{"compound": "polar Pca2₁ Hf₀.₅Zr₀.₅O₂ with cation-site Y and anion-site F fractions of 12.5% and 6.25% respectively", "system": "0 GPa, Hf₁₄Zr₁₄Y₄O₆₀F₄ quasirandom supercell, single configuration, single domain, 1-axis on the long axis, 3-axis on the polarization vector as defined from cubic fluorite", "method": "r²SCAN+rVV10", "clamped-ion piezoelectric constant e33 [C/m²]": 0.55, "internal-strain part of the piezoelectric constant e33 [C/m²]": -1.91, "clamped-ion elastic constant C33 [GPa]": 417}